PBEsol run on barium monosilicide in No. 63, ε_biax = +3% in the (001) plane finished: longest Ba–X distance (X = first-shell neighbor) = 4.271 Å, out-of-plane strain ε⊥ for the (001) orientation = -1.149 %